Calculated properties

amorphous HfO2 film surface with an areal OH density of 6.7/nm², reaction O-H* + HfCl4 → O-HfCl3* + HCl at a full inhibitor layer of benzoic acid (bound by PhCOOH + OH* → C7H5O2* + H2O; 5.0 per nm²), 1.19 nm² surface unit cell
functional: optB88-vdW//r2SCAN+rVV10
remark: not checked against measurements; from a constrained structure, not a true saddle; one patch of a glass that a learned potential made
apparent activation energy relative to the separated reactants: 3.68 eV
reaction barrier from the adsorbed state: 4.24 eV
ΔETS, inhibited minus uninhibited surface, each at its best site: 5.17 eV

W (110), bare, reaction AlMe2(OiPr) → AlMe(OiPr)* + Me* (AlMe2(OiPr) = isopropoxodimethylaluminium) at a full inhibitor layer of aniline (bound by aniline → C6H6N* + ½ H2; 2.7 per nm²), 1.48 nm² surface unit cell
functional: r2SCAN+rVV10
remark: not checked against measurements; an unconfirmed saddle; the inhibitors move aside, over an unknown barrier; the top may be a constrained point on the way into the layer
apparent activation energy relative to the separated reactants: -0.24 eV
reaction barrier from the adsorbed state: 1.11 eV
ΔETS, inhibited minus uninhibited surface, each at its best site: 2.74 eV